Calculated properties

r2SCAN predicts that a complex of a C dopant on an O site and a C dopant on an O site in sapphire (alumina) (charge -2) (remark: such values missed their lab check) has an initial-state shift in O 1s core-electron binding energy (ΔCEBE) from its perfect-crystal value, for a single atom 2.5 Å from the defect center of -1.93 eV, an initial-state contribution to the O 1s XPS binding-energy shift from the pristine crystal, averaged over 3 atoms 2.6 Å from the defect centre of -1.15 eV, an initial-state shift in O 1s core-electron binding energy (ΔCEBE) from its perfect-crystal value, for a single atom 3.1 Å from the defect center of -0.90 eV, an initial-state O 1s core-level binding-energy shift relative to the perfect crystal (single atom 3.5 Å from the defect center, lower value of the 2 inequivalent sites at that distance) of -1.04 eV and an initial-state O 1s core-level shift (CLS, binding-energy scale) from pristine bulk for one atom in the shell 3.5 Å from the defect center, higher in value of the shell's 2 site classes of -0.91 eV.

PBEsol predicts that Nd-doped anatase TiO₂ with 1 Nd on the Ti sublattice and 1 H at interstitial sites per 8 f.u. (lowest arrangement found, stress-free, space group P1, the ideal anatase cell's axes a ≤ b, single domain at 0 K and fixed strain) (remark: the same calculation in r2SCAN+rVV10 missed its lab check; the cell is polar, so this may be a frozen ferroelectric's response) has a secant permittivity along b between ±1 MV/cm of 56.9, a b-axis induced polarization at E = 1 MV/cm (stiffer bias polarity) of 4.86 μC/cm2, a stored energy density at 1 MV/cm along the b axis for the stiffer field polarity of 2.28 J/cm³, a field-induced polarization at 1 MV/cm along b in the softer sense of 5.03 μC/cm2 and a charged energy density for a b-axis field of 1 MV/cm with the dielectrically softer polarity of 2.38 J/cm³.

r2SCAN gives a Be dopant on a C site in 4H-silicon carbide (on the quasi-cubic site of C, net spin 2 μB at charge 0 and 1 μB at charge -1) (remark: the same atoms are lower as another defect; the spin is unsure; such energies were too low in their lab check) a vertical optical emission energy, conduction band to defect, charge 0 before capture of 0.89 eV, a vertical photoionization energy for electron emission from charge state -1 of 1.70 eV, an E_em for hole capture at q = -1 (vertical, if radiative) of 0.90 eV and an E_opt (vertical), hole photoionization to the valence band from charge 0 of 1.72 eV.

HISS predicts that an Os dopant on a Hf site in baddeleyite-type hafnium oxide (net spin 1 μB at charge -3 and 0 μB at charge -4, in a metastable form at charge -3) (remark: one charge is never the lowest (negative U); the host also self-traps holes; such values missed their lab check) has a FWHM at 0 K of the luminescence from hole capture by a centre of charge -4 of 0.51 eV.

r2SCAN predicts that Pt substituting for Ir at the unstable stacking fault for 1/6[112̄] slip on (111) in iridium [Fm3̄m] has a Bader charge of Pt at the site nearest the fault plane of -0.18 e, a d_NN(Pt), site closest to fault plane of 2.704 angstrom, a Bader charge of Pt far from the fault of -0.17 e, a d_NN(Pt) far from the fault of 2.739 angstrom and a relaxation volume Ω_rel in the bulk-like region distant from the fault of 1.0 Å³.

r2SCAN with HSE06 band edges gives a H dopant on a N site in α-silicon nitride [P31c] (on the 2a site with 3 Si neighbours at a mean 1.73 Å) (remark: a charge may not be stable; the host's gap may be too narrow) a (0/−1) level relative to the valence band maximum of 4.26 eV, a (0/−1) level's depth below the conduction band minimum of 1.87 eV, a (−1/−2) level relative to the valence band maximum of 4.33 eV and a (−1/−2) level's depth below the conduction band minimum of 1.80 eV.

r2SCAN gives an O atom (bonded to 1 In, 1 Ga and 1 Zn at 1.80 to 2.32 Å) in non-crystalline In–Ga–Zn oxide with [In]:[Ga]:[Zn] = 2:3:1 (defect-free, quenched sample 1) (remark: such values missed their lab check; a learned potential made the glass) a C_Q (e²qQ/h) of ¹⁷O of -4.77 MHz and an EFG asymmetry parameter η of 0.88.

HSE06 on r2SCAN+rVV10 geometries gives 1L-PtS₂ on polar 1L-Ga₂S₃ (α-In₂Se₃ type) (1×1 on 1×1 cells, the polar layer strained to fit, the polar layer's dipole towards PtS2, which lies on its fourfold side) (remark: not checked against measurements) a computed band gap of 1.5 eV.